Calculated properties

Task: estimate the PBEsol ΔSCF on r2SCAN+rVV10 geometries result for a Sb atom (in C8H23OSb2Si2; bonded to O and Sb, and to O of the surface) of the adsorbed product of the step O-Sb(OEt)2* + Sb(SiMe3)3 → O-Sb(OEt)(Sb(SiMe3)2)* + SiMe3(OEt) (earlier: Sb(OEt)3 binds at O-H and loses OEt as EtOH) on (101) surface of α-cristobalite SiO2 with a single-silanol density of 4.9 nm⁻² (coverage = 0.61/nm2) (remark: not checked against measurements; the product may have lower forms; less sure, as electrons probably drifted into a level that the hole pulls down).
Answer: core-level Sb 3d5/2 binding-energy shift (relative to Sb bonded to 3 O in gaseous Sb(OEt)3) -0.40 eV

Task: estimate the DD-PBE0 on HSE06 geometries result for the Mg_Al-La_Al associate in α-Al2O3 (charge state 0, total spin 1/2, approximate point group C1).
Answer: total aluminum spin population -0.01 electrons, total lanthanum spin population 0.03 electrons, total magnesium spin population -0.01 electrons and total oxygen spin population 0.98 electrons

Q: What does r2SCAN+rVV10 + transition-state theory with a kT/h prefactor give for a Ge dangling bond (O_3≡Ge•) near the nitrided GeO2/Ge(001) interface (5.1 Å into the amorphous GeO2 from interface 1, total charge 0, reaction: Ge• + HF → Ge-F + H) (remark: one path at one site in one model; the released atom ends up bonded, not free; not checked against measurements)?
A: The log₁₀ of the forward reaction rate (s⁻¹) including zero-point energy at 125 °C is -5.1, the log₁₀ of the forward reaction rate (s⁻¹) including zero-point energy at 400 °C is 2.5, the log10 k_−1 (k_−1 in s⁻¹, reverse step, ZPE-corrected) at 125 °C is -7.3 and the log10 k_−1 (k_−1 in s⁻¹, reverse step, ZPE-corrected) at 400 °C is 1.2.

Q: What does RPBE on r2SCAN geometries give for solute Mn atoms in NbSi2 (P6222) (chemical-potential range limited by precipitation of the pure elements or by vacancies forming spontaneously, without other compounds as competing phases) (remark: not checked against measurements)?
A: The activation energy for interstitial diffusion at equilibrium under Nb-rich conditions, referenced to the most stable site is 3.22 eV and the activation energy for interstitial diffusion at equilibrium under Si-rich conditions, referenced to the most stable site is 3.83 eV.

Task: estimate the DD-PBE0 on HSE06 geometries result for the Zn_Sn-Ta_Sn associate in rutile SnO2 (charge +1, spin 1, about C1 symmetry, nucleus: Sn with 6 O at 2.02 to 2.21 Å, 3.69 Å from the atom with the most spin).
Answer: Voronoi atomic spin population ρ -0.007 electrons

Q: What does RPBE//r2SCAN+rVV10 give for the reaction Li* + F* + CF3COOH(g) → Li(CF3COO)* + HF(g) at a top Li atom (originally bonded to 5 F) on LiF(100) (1.18 nm² cell) (remark: not checked against measurements)?
A: The reaction energy of the ligand's uptake is 0.73 eV.

Q: What does r2SCAN+rVV10 give for a free-standing (100) film of 6 cation layers cut from polar orthorhombic (Pca21) Hf0.5Zr0.5O2 (polar axis c, Hf and Zr in alternate planes, 1×2 cell, bare, doped with 1 Ce for Hf per 51 Å² cell, dopants in the outermost cation layer at the face with the lower vacuum level before doping) (remark: not checked against measurements; the doped film is only metastable; includes a lasting rearrangement of the host)?
A: The average effective coordination number (ECN) of cerium atoms is 4.5, the average Ce bond length is 2.174 Å, the average Bader charge on the cerium atoms is 2.34 e and the mean per-bond change in bond vector at large distances from the dopants is 0.01 Å.

Q: What does optB88-vdW//rev-vdW-DF2 give for HF adsorbed on an aluminum-terminated RuAl(100) slab precovered with 14.9 fluorine atoms per nm² (cell cross-section 1.07 nm^2) (remark: the same calculation in rev-vdW-DF2 missed its lab check on clean surfaces; the surface itself rearranges)?
A: The chemisorption or physisorption energy (negative if bound) is -0.35 eV.

Task: estimate the HSE06 on r2SCAN+rVV10 geometries result for a free-standing (010) film of 6 cation layers cut from polar orthorhombic (Pca21) Hf0.5Zr0.5O2 (polar axis c, Hf and Zr in alternate planes, with 3 H2O taken up on each face per 27 Å² cell) (remark: not checked against measurements; some molecules are loosely bound and turn easily; sensitive to the arrangement of H; the k-mesh can miss a band edge).
Answer: IP (surface with the higher vacuum level) 7.27 eV, E_vac − E_VBM at the surface with the lower E_vac 7.21 eV, EA (higher-vacuum-level surface) 1.51 eV and electron affinity of the surface with the lower vacuum level 1.45 eV

Task: estimate the CCSD(T)//ωB97X-D3(BJ) result for the gas-phase ion-pair formation e⁻ + AcOtBu → CH3C(O)OC(CH3)2⁺ + CH3⁻ + e⁻ (parent molecule: tert-butyl acetate) (remark: not checked against measurements).
Answer: thermochemical onset at 0 K 10.02 eV

Q: What does r2SCAN give for the Li_Ga-Hf_Ga associate in β-Ga2O3 (lowest-energy configuration for each charge state) (remark: not checked against measurements)?
A: The lowest eigenvalue of the elastic dipole tensor in charge state -1, with the Fermi level at the VBM (positive for lattice expansion) is 10.8 eV, the middle of the three eigenvalues of the elastic dipole P, charge state q = -1, Fermi level pinned at the VBM, P > 0 for expansion is 11.2 eV and the highest principal component of the elastic dipole tensor, P_max (charge state -1, Fermi level at the valence band maximum, positive for expansion of the host) is 12.7 eV.

Task: estimate the r2SCAN result for a P_i center in Ta2N (P-31m) (most stable, P-for-N kick-out, P surrounded by 6 Ta, host N relaxed off lattice sites, reservoir P2(g)) (remark: not checked against measurements; the lowest interstitial has a host atom off its site, which may take a high barrier to reach; in the undisturbed crystal it would dissolve less, bind to vacancies more strongly and perhaps move faster).
Answer: solution energy without ZPE correction 1.36 eV and heat of solution with zero-point correction 1.42 eV

Task: estimate the BEEF-vdW on rev-vdW-DF2 geometries result for an ordered monolayer of the alkyne C12H5F17 (R-C≡CH → RCC* + ½ H2, R = 1H,1H,2H,2H-perfluorodecyl) on pristine Au(111) (molecular coverage 2.29 nm⁻², 1 per periodic cell) (remark: not checked against measurements; without the herringbone reconstruction).
Answer: energy of reaction per attached molecule starting from the unfunctionalised substrate and the gas (negative if downhill) -0.08 eV and bare-surface work function Φ0 5.38 eV

Task: estimate the HISS result for vacant O site near the boundary between non-crystalline Y2O3 and non-crystalline SiO2 (at a depth of 2.7 Å in amorphous Y2O3 from interface 1, 4-fold coordinated by Y) (remark: one site in one model; the defect moves or rebonds away from this site; a lower structure may be missing; the same calculation in HSE06 missed its lab check).
Answer: Fermi level above the amorphous Y2O3 VBM at which charge states +2 and 0 have equal formation energy 4.53 eV

Q: What does optB88-vdW//rev-vdW-DF2 give for the surface reaction COH* → CO* + H* over θ-CuAl2(101) (Al/Cu termination) (remark: not checked against measurements)?
A: The surface reaction energy ΔE, each adsorbate in its own cell is -0.69 eV.

Q: What does r2SCAN give for Sc on Ti's site in anatase TiO2 (I41/amd) (net spin 0 μB at charge +1 and 1 μB at charge 0) (remark: the same atoms are lower as another defect; the spin is unsure; may be a broken-symmetry spin state; from an extrapolated curve; such values missed their lab check)?
A: The lattice relaxation energy in charge state +1, starting from the relaxed structure of charge state 0 is 0.68 eV and the electron–phonon coupling strength (Huang–Rhys factor) in charge state +1, from the geometry of charge state 0 is 16.

Task: estimate the r2SCAN result for a N_i center in m-ZrO2 (N↑ − N↓ equivalent to 0 μB at q = -1 and 1 μB at q = -2) (remark: a lower electronic state was found; one charge is never the lowest (negative U); one vibration describes it poorly; the host also self-traps holes; such values missed their lab check).
Answer: emission FWHM at 0 K for hole capture in charge state -2 0.45 eV

Q: What does HSE06 band edges on the r2SCAN+rVV10 line-up give for a shorted capacitor of polar (Pca21) Hf0.5Zr0.5O2 (111) between Ru(0001) electrodes (6 cation planes thick, ordered alloy, hcp Ru strained to fit the film, abrupt single-domain model, polarization counted from cubic fluorite, with Mg in place of all the outermost cations and 1 O removed for each outermost cation at its top interface, polarized toward the top interface) (remark: this method missed its lab check)?
A: The Φn (P pointing away from the interface) is 2.13 eV, the EC − EF at the interface that the polarisation points towards is 2.67 eV, the hole Schottky barrier height with polarization pointing away from the interface is 3.53 eV and the p-type SBH (polarization into the interface) is 2.99 eV.

Task: estimate the HSE06 result for a Hg_Ge center in rutile GeO2 (P42/mnm) (charge 0, spin 1, about D2h symmetry, nucleus: Ge with 6 O at 1.84 to 1.91 Å, 3.49 Å from the atom with the most spin, mean of 4 alike) (remark: the isotropic part lacks core polarization).
Answer: ⁷³Ge hyperfine principal value A1 (ordered by increasing magnitude) 0.94 MHz, ⁷³Ge A-tensor principal component (second largest in magnitude) 1.46 MHz and largest-magnitude principal value of the ⁷³Ge hyperfine tensor 1.48 MHz

Q: What does PBEsol on r2SCAN geometries give for one impact of a neutral 50 eV Ar atom on restructured a-Si3N4 with NH2 and NH (normal incidence, impact parameter 1.32 Å to N (3.1 Å below the top) and 1.86 Å to another N (2.8 Å below the top), slab at 0 K, at the instant of peak force on the projectile) (remark: not checked against measurements; one trajectory, not a mean; a learned potential made the glass)?
A: The potential energy referenced to the undisturbed surface and a distant projectile is 24.68 eV.

Q: What does r2SCAN on r2SCAN+rVV10 geometries give for an N atom (bonded to 2 C and Hf, and to Ge of the surface; one of 2 alike) of intact adsorbed HfCp(NMe2)3 on clean Ge(100)-p(2×2) with buckled dimers (coverage = 0.78/nm2) (remark: partly dissociated, with a bond stretched by over 18%)?
A: The Bader effective charge of nitrogen in the ground state is -1.25 e, the Bader charge of N with the core hole (hole charge included) is -1.20 e, the Bader electron gain ΔN of the adsorbate in response to core ionization (overestimates the transferred charge) is 0.32 and the spread of initial-state N 1s binding-energy shifts over like sites (maximum minus minimum) is 0.14 eV.

Q: What does r2SCAN+rVV10 on rescaled rev-vdW-DF2 geometries give for substitutional Zr at the W site 3.1 Å below the Si-terminated (112) surface of tetragonal WSi2 (remark: the same calculation in rev-vdW-DF2 missed its lab check on pure metals)?
A: The energy to replace one tungsten atom with zirconium using the elemental solids as reservoirs is 0.12 eV and the segregation energy relative to the equivalent site 5.1 Å below the surface (negative if this site is favored) is -0.46 eV.

Q: What does HSE06 on r2SCAN geometries give for a Zn atom (with a share of the trapped electrons; neighbours O at 1.92, 2.06 and 2.10 Å; nearest metal Zn at 2.40 Å; 2.42 Å from the defect) at an O vacancy holding one H (charge -1; as H on metal; the missing O was bonded to 2 Ga and 2 Zn; nearest metals Ga at 1.7 Å, Zn at 2.1 Å, Ga at 2.3 Å, Zn at 2.4 Å and Zn at 2.8 Å) in amorphous gallium zinc oxide with an atomic Ga:Zn ratio of 1:1 (remark: such values missed their lab check; a learned potential made the glass; it may ionize in a larger cell; metals trap two of the electrons)?
A: The ⁶⁷Zn C_Q is -22.1 MHz and the quadrupolar asymmetry parameter ηQ is 0.32.

Q: What does HSE06 give for the Be_i-Mn_Ga associate in α-GaN (charge +2, spin 2, about Cs symmetry, nucleus: Mn with 4 N at 1.93 to 2.21 Å, part of the defect and with the most spin) (remark: transition-metal guests' couplings missed their lab check; the orbital term is left out, and may be large)?
A: The isotropic hyperfine constant a of ⁵⁵Mn is -81.3 MHz and the ⁵⁵Mn anisotropic hyperfine coupling b (A∥ = a + 2b) is -22.1 MHz.

Q: What does r2SCAN+rVV10 give for a short-circuited V(001)/PbZr0.5Ti0.5O3(001)/V(001) capacitor with a tetragonal P4mm film (16 cation planes thick, ending in (Zr,Ti)O2 below and PbO above, ordered alloy, bcc V strained to fit the film, single domain, polarized away from the top interface, at the interface that the polarization points toward) (remark: not checked against measurements; the electrode is strained by up to 5.3%; an interface reacted)?
A: The areal density of contacts between zirconium in the film and vanadium in the electrode is 15.7 per nm², the smallest interatomic separation between film-side Zr and electrode-side V is 2.79 Å and the interatomic distance averaged over Zr(film)···V(electrode) contacts is 2.89 Å.

Q: What does HISS give for an O vacancy with added NH near the interface of HfO2 on Si(001) (0.3 Å into the amorphous HfO2 from interface 1, the upper (001) face of Si against HfO2) (remark: one site in one model; a lower structure may be missing; the passivant doesn't stay bonded at the defect; includes a wider rearrangement of the stack; its depth differs with its charge; not checked against measurements)?
A: The BE relative to a free NH radical (positive = bound), charge state +2 initial and final is 8.42 eV.

Task: estimate the rev-vdW-DF2 result for an ordered monolayer of the thiol C12H26S (R-SH → RS* + ½ H2, R = dodecyl) on bare θ-TaN(0001), ending in Ta (molecular coverage 5.38 nm⁻², 2 per periodic cell) (remark: this kind of calculation missed its lab check).
Answer: adlayer thickness from the outermost atom of the uncoated surface to that of the adsorbates, disregarding hydrogen 15.9 Å

Task: estimate the TASK on r2SCAN geometries result for heavily doped ZnSe (F-43m) with 3.12% substitution of Se by As ([As] = 6.9×10²⁰ cm⁻³) (periodic charge-neutral doping, pristine r2SCAN lattice constants, SOC not included) (remark: the same calculation in HSE06 missed its lab check; the mass is rough, as the band is strongly mixed).
Answer: hole Drude effective mass 0.725 m_e and unscreened Drude plasma energy 1.14 eV

Q: What does r2SCAN give for a freestanding 3.1-nm-thick (111)-oriented thin film of Cu (Fm-3m) (15 layers of atoms, upper face decorated with ordered oxygen adatoms (9 nm⁻²), J ∥ [1-21], T = 300 K) (remark: not checked against measurements; magnetic here, unlike the bulk, perhaps spuriously; functionals differ widely on its moments)?
A: The ballistic conductance per unit width for a Fermi level shift of -0.2 eV is 36.1 G₀/nm, the ballistic conductance per unit width for a Fermi level shift of -0.1 eV is 36.4 G₀/nm, the ballistic conductance per unit width for a Fermi level shift of +0.1 eV is 36.1 G₀/nm and the ballistic conductance per unit width for a Fermi level shift of +0.2 eV is 34.5 G₀/nm.

Task: estimate the r2SCAN on HSE06 geometries result for La on Hf's site next to Ta on Hf's site in monoclinic HfO2 (P21/c) (charge -1, spin 1/2, about C1 symmetry, nucleus: Ta with 7 O at 1.98 to 2.25 Å, part of the defect and with the most spin) (remark: transition-metal guests' couplings missed their lab check; the orbital term is left out, and may be large; the isotropic part lacks core polarization; in a test radical the isotropic part was over 25% off the all-electron value).
Answer: ¹⁸¹Ta anisotropic hyperfine parameter b (A∥ = a + 2b) -58.3 MHz

Q: What does PBEsol give for Mg and Ti co-doped wurtzite GaN (8.33% and 8.33% of cation sites, respectively) ((0001)-oriented film at -2% epitaxial strain, biaxial, one Ga40Mg4Ti4N48 special quasirandom structure, uniform switching through the hexagonal layered (h-BN-type) phase) (remark: not checked against measurements)?
A: The switching barrier Eb is 545.7 meV per formula unit, the energy difference between the reversed and initial states at fixed dopant positions is 3.2 meV per formula unit and the c-axis spontaneous polarization, half the polarization change on switching is 139.2 μC/cm2.

Q: What does r2SCAN ΔSCF on r2SCAN+rVV10 geometries give for a surface O atom (bonded to H and Zn; accepting an H bond from N; 0.7 Å above the adsorbate-free surface's top heavy atom) beside the adsorbed product of the step OH* + N2H4 → NHNH2* + H2O on hydroxylated wurtzite ZnO(0001) (5.6 bridging OH/nm²) (coverage = 0.92/nm2) (remark: the slab has an unscreened polarization field; the slab's own field lowers the top's lines by roughly 0.2 eV against the substrate's; the product may have lower forms)?
A: The EB(O 1s) (adsorbate-free surface E_vac = 0, calibrated to one experimental line) is 533.85 eV, the O 1s core-level shift with respect to the substrate line is 0.58 eV and the O 1s XPS shift due to initial-state effects, measured from the substrate's own peak is -0.69 eV.